Calculated properties

crystal	theory	remark	formation energy from the elements [eV per atom]	experiment
lanarkite (Pb₂SO₅)	GGA-PBEsol	doubtful: it includes the strain energy of another functional's geometry	-1.5	formation enthalpy -280 kcal/mol, or -1.518 eV/atom (lanarkite)